Calculated properties

With HISS, we obtain for a freestanding sheet of VSe2 an electron affinity χ of 5.66 eV.

Calculations on a (001) slab of RbNaCdO2 (around 7 Å in thickness, indices relative to the ordered structure's axes, outermost Rb exchanged for Tl) with LDA yield a calculated Eg of 1.84 eV.

Calculations on CaLaInGa (space group F-43m) with MACE-MPA-0 (machine-learned potential) yield a longitudinal sound velocity vl (polycrystalline) of 3.630 km s⁻¹, a vt (polycrystal) of 2.019 km s⁻¹ and a θD^el of 221.7 K.

Calculations on the (100) facet of BaCrS2 (space group P4/nmm) (11.4 Å thick film) with PBEsol yield a density of states N(E) averaged over approximately EF ± 0.2 eV of 0.304 states/eV per atom, a near-EF spin polarization of 77.96 % and a highest spin magnetic moment among all atomic sites of 3.399 Bohr magnetons.

Calculations on a substitutional Cl impurity at the O site (Cl_O) in double perovskite Ba2MgMoO6 (sublattice concentration 1/24) with r2SCAN yield a substitution energy of 3.28 eV.

With HSE06, we obtain for a substitutional Pt impurity at the Nb site (Pt_Nb) in Nb3S4 (space group P63/m) (sublattice concentration 1/12) (remark: doubtful: it includes the strain energy of another functional's geometry) a substitution energy of 3.03 eV.

Calculations on the (010) facet of Fe2Co2Al7 (space group C2/m) (3.7 Å thick film) with HSE06 yield a calculated Eg of 0.00 eV.

Calculations on ZrTi2Sn2Se10 (space group C2/m) with r2SCAN+D3(BJ) yield an average volume per atom of 24.6 A^3/atom.

With LDA, we obtain for a sheet of MoReS2Se2 (space group Pm) (2 layers) a density of states N(E) averaged over approximately EF ± 0.2 eV of 0.512 states/eV per atom.

Calculations on the (010) surface of NaBi2NbO6 (space group P21/c) (9.1 Å film) with HSE06 yield a calculated Eg of 3.30 eV.

With SOGGA, we obtain for S substituting for As (site 4 of 7) in Ga4Al3As7 (space group Imm2) (1 in 14) (remark: doubtful: it includes the strain energy of another functional's geometry) a substitution energy of 0.35 eV.

With HSE06, we obtain for a neutral Sb-on-Ga antisite (site 3 of 5) in Ga5Al3Sb8 (space group Cm) (48-atom cell, from the pure elements) (remark: doubtful: it includes the strain energy of another functional's geometry) a defect formation energy of 2.17 eV.

With HISS, we obtain for a substitutional Bi impurity at the W site (Bi_W) (next to 5 S and 1 Te) in a sheet of ordered WS1.5Te0.5 (sublattice concentration 1/12) (remark: doubtful) an electron affinity χ of 5.23 eV.

With HSE06, we obtain for ordered In0.875Al0.125Sb (space group Amm2) a calculated largest energy gap near the Fermi level of 0.492 eV and a calculated gap between the highest occupied and lowest unoccupied levels of 0.492 eV.

Calculations on In5AlP2As4 (space group P3m1) with PBEsol yield a calculated gap between the highest occupied and lowest unoccupied levels of 0.083 eV.

With HSE06, we obtain for ordered W0.25Mo0.75S0.75Te1.25 (space group Pm) a calculated largest energy gap near the Fermi level of 1.087 eV and a calculated gap between the highest occupied and lowest unoccupied levels of 1.087 eV.